Computed values

formula & space group & system & theory & remark & lowest optical-branch frequency at the BZ center (negative for an imaginary mode) [cm-1] \\
\hline
cubic KNbO$_3$ & - & - & PBEsol & doubtful & -189.7 \\
chalcopyrite MgSiN2 & I-42d & +3% uniaxial strain along [110] & PBE & - & 264.7 \\
Au1 In1 S1 & Cmme & - & SevenNet-0 (machine-learned potential) & - & -36.74 \\
BC8 Si & - & at 3 GPa & PET-MAD-S 1.6 (machine-learned potential) & - & 168.7 \\